First-principles data

When the band of the O-H stretch of weakly hydrogen-bonded OH bonded to Hf and Si (one mode per cell) at the reacting site after the step Ta-O-H* + HfCl4 → Ta-O-HfCl3* + HCl (earlier: TaCl5 binds at O-H and loses Cl as HCl, then H2O replaces the grafted group's Cl with OH, releasing HCl (four times)) on α-cristobalite SiO2(101) with 4.9 single silanols per nm² (1.6 nm² cell) is calculated with PBEsol (remark: not checked against measurements; the product may have lower forms), the IR intensity per cell with the field normal to the surface is 160 km/mol.